Task: estimate the DFT-r2SCAN result for Sr$_{2}$TiNbO$_{6}$ (P4/mmm).
Answer: DOS at the Fermi level 0.210 states/eV per atom

Task: estimate the DFT (LDA) result for Pb2HfSnO6 (P4/mmm).
Answer: volume 13 Å3/atom

Q: What does PBE+D3(BJ) give for VHfSSe$_{3}$ (P3m1) (uniaxial [11$\bar{2}$0] strain of -1%)?
A: The unit cell dimension a is 3.520 Å, the c is 11.74 Å, the density is 6.611 g/cm^3, the average nearest-neighbor distance is 2.530 Å, the minimum distance from Hf to its nearest neighbors is 2.505 Å and the longest Hf–X distance (X = first-shell neighbor) is 2.646 Å.

Q: What does rSCAN give for Ta$_{3}$Te$_{4}$ (P6$_{3}$/m)?
A: The density of states within about 0.4 eV of the Fermi energy is 0.347 states/eV per atom.

Task: estimate the DFT-r2SCAN result for NaHF2 (R-3m).
Answer: lowest Γ-point phonon frequency excluding acoustic modes (imaginary reported as negative) 160.9 cm-1, ⟨ε$_{∞}$⟩ 1.693, static refractive index n(0) averaged over directions 1.301 and optical birefringence (extraordinary minus ordinary) 0.072
Experimentally, it has a refractive index of 1.33 (single crystal, at 589 nm, along c).

Q: What does MACE-MPA-0 (machine-learned potential) give for ordered In$_{0.5}$Ga$_{0.5}$N (P3m1) (uniaxial [1$\bar{1}$00] strain of -1.5%) (remark: without LO-TO splitting)?
A: The highest-frequency Γ mode without LO–TO splitting is 638 cm-1.

Q: What does DFT-r2SCAN give for WSiC$_{2}$ (P3m1) (uniaxial [11$\bar{2}$0] strain of -1%)?
A: The density of states within about 0.4 eV of the Fermi energy is 0.312 states/eV per atom.

Task: estimate the DFT-r2SCAN result for ordered Sn$_{0.2}$Si$_{0.8}$C (P3m1) (biaxial ε$_{∥}$ = -3.6%, (0001) plane) (remark: without LO-TO splitting).
Answer: highest-frequency Γ mode without LO–TO splitting 977 cm-1